{"compound": "Mg4P6N12Te", "space_group": "P63mc, #186", "method": "first-order quasi-harmonic phonons in HSE06 (with r²SCAN's k-mesh correction)", "vibrationally corrected HSE06 volume V at room temperature [Å³ per atom]": 14.23, "HSE06 share of the thermal expansion from γ > 0 modes offset by γ < 0 modes at room temperature [%]": 38}